Calculated properties

crystal & symmetry & theory & result & measured \\
\hline
Sc$_4$FeAg & No. 15 & r²SCAN & maximum sphere-projected spin moment 1.79 μ_B & - \\
GdMg$_3$ & No. 225 & r²SCAN & maximum sphere-projected spin moment 7.43 μ_B & - \\
CuNi(SO$_4$)$_2$ & No. 14 & r²SCAN+U & maximum sphere-projected spin moment 1.73 μ_B; average spin splitting within 1 eV below the valence band maximum 0.028 eV; mean spin splitting ⟨ΔE$_s$⟩ of the empty bands (lowest 1 eV) 0.002 eV; stabilization energy of the best altermagnetic state over the best competing magnetic state 2.2 meV per magnetic atom & - \\
Bi$_3$Mn$_2$O$_7$ & No. 4 & r²SCAN+U & maximum sphere-projected spin moment 4.07 μ_B; average spin splitting within 1 eV below the valence band maximum 0.029 eV; mean spin splitting ⟨ΔE$_s$⟩ of the empty bands (lowest 1 eV) 0.016 eV & - \\
Y$_4$Co$_4$Al & No. 12 & r²SCAN & maximum sphere-projected spin moment 1.38 μ_B & - \\
BiNiRhO$_6$ & No. 102 & r²SCAN+U & maximum sphere-projected spin moment 1.65 μ_B; stabilization energy of the best altermagnetic state over the best competing magnetic state -22 meV per magnetic atom & - \\
UVCl6 & C2/m & r²SCAN+U+rVV10 & maximum sphere-projected spin moment 2.41 μ_B & - \\
V$_2$Co$_2$Pt & No. 127 & r²SCAN & maximum sphere-projected spin moment 0.69 μ_B; average spin splitting within 1 eV below the valence band maximum 0.051 eV; mean spin splitting ⟨ΔE$_s$⟩ of the empty bands (lowest 1 eV) 0.048 eV; largest transport spin polarization 24 %; stabilization energy of the best altermagnetic state over the best competing magnetic state 3.0 meV per magnetic atom & - \\
KSrRhO3 & C2/m & r²SCAN & maximum sphere-projected spin moment 1.00 μ_B & - \\
AgMnAs$_2$O$_7$ & No. 5 & r²SCAN+U & maximum sphere-projected spin moment 3.48 μ_B & - \\
B1 plutonium monoantimonide & - & r²SCAN+rVV10 & maximum sphere-projected spin moment 4.97 μ_B & ordered moment = 0.63 μB (for Pu) \\
CeNi(BO3)2 & R-3 & r²SCAN+U & maximum sphere-projected spin moment 1.72 μ_B & - \\
V$_3$NiGa$_4$ & No. 31 & r²SCAN & maximum sphere-projected spin moment 1.56 μ_B; stabilization energy of the best altermagnetic state over the best competing magnetic state -28 meV per magnetic atom & - \\
Zr6FeZn & C2/m & r²SCAN & maximum sphere-projected spin moment 1.21 μ_B & - \\
RbLuNiS3 & P21/m & r²SCAN+rVV10 & maximum sphere-projected spin moment 1.04 μ_B & - \\
YCoGe & No. 62 & r²SCAN & maximum sphere-projected spin moment 1.35 μ_B; stabilization energy of the best altermagnetic state over the best competing magnetic state -4.3 meV per magnetic atom & - \\